Calculated properties

Crystal; System; Functional; Remark; Overall reaction energy per atom removed [eV]
α-AlF3(01-12) at the hexacoordinated surface site; reaction Al* + 3 F* + Zn(C2H5)2(g) → Al vacancy + AlF2(C2H5)(g) + ZnF(C2H5)(g) at a top Al atom (originally bonded to 6 F), 1.92 nm² surface cell; HSE06-D3(BJ)//r2SCAN+rVV10; r2SCAN+rVV10 missed its lab check on which materials etch; 5.82